1. TaW2Mo(110) surface in P4mm, no. 99, 4.5 Å slab: r2SCAN meta-GGA surface energy 3.23 J/m²
2. HgP2(11-20) surface in P6_3/mmc, no. 194, 9.9 Å slab: DFT (PBEsol) surface energy 0.63 J/m²
3. Hf8Al(001) surface in I4/mmm, no. 139, 4.3 Å slab: r2SCAN meta-GGA surface energy 1.68 J/m²
4. Mg2YGa4(100) surface in C2/c, no. 15, 8.1 Å slab: HSE06 hybrid DFT (remark: doubtful: it includes the strain energy of another functional's geometry) surface energy 0.98 J/m²
5. Ti6Ni2N(100) surface in C2/m, no. 12, 5.0 Å slab: DFT (PBEsol) surface energy 2.54 J/m²
6. PdAu2Al6(100) surface in Immm, no. 71, 4.2 Å slab: PET-OMat-S (machine-learned potential) surface energy 1.12 J/m²
7. CrTi2ZrN4 in R3m, (11-20) surface, 4.6 Å film: SevenNet-0 (machine-learned potential) surface energy 1.96 J/m²
8. Ca2IrZn6(0001) surface in P-3m1, no. 164, 11.9 Å slab: DFT (PBEsol) surface energy 1.02 J/m²
9. Ni4InSn6(001) surface in I-42m, no. 121, 4.7 Å slab: HSE06 hybrid DFT (remark: doubtful: it includes the strain energy of another functional's geometry) surface energy 0.86 J/m²
10. Hf8C2N3(100) surface in C2/m, no. 12, 10.5 Å slab: DFT (PBEsol) surface energy 3.05 J/m²
11. Cr4Ni(010) surface in Fmmm, no. 69, 7.7 Å slab: DFT (PBEsol) surface energy 3.28 J/m²
12. Al3PAs2(100) surface in C2, no. 5, 5.9 Å slab: r2SCAN meta-GGA surface energy 0.99 J/m²
13. ZrTaAg(100) surface in P4/nmm, no. 129, 5.1 Å slab: r2SCAN meta-GGA surface energy 1.94 J/m²
14. In3Al2N4As(11-20) surface in R3m, no. 160, 3.5 Å slab: SCAN+rVV10 (remark: doubtful: it includes the strain energy of another functional's geometry) surface energy 0.93 J/m²
15. KAsF6(010) surface in C2/m, no. 12, 3.8 Å slab: HSE06 hybrid DFT surface energy 0.06 J/m²
16. V5Ge in Cmmm, (100) surface, 8.2 Å film: r2SCAN+D3(BJ)-ATM+SOC surface energy 2.81 J/m²